Calculated properties

We ran r2SCAN+U on the random-alloy phase of Bi₀.₅Sc₀.₅FeO₃ (R3c) and found that its alloy mixing energy E_mix is 43.0 meV atom⁻¹, its interaction parameter Ω is 0.860 eV per shared site, its total spin moment per atom is 0.00 Bohr magnetons per atom, its D_calc is 6.58 g/cm^3 and its (V − V_Vegard)/V_Vegard is -0.4 %.
When a random alloy of Fe1.25In0.75O3 (R-3c) is calculated with r2SCAN+U, the alloy mixing energy E_mix is 43.2 meV atom⁻¹, the interaction parameter Ω is 0.461 eV per shared site, the D_calc is 6.08 g/cm^3 and the (V − V_Vegard)/V_Vegard is 0.5 %.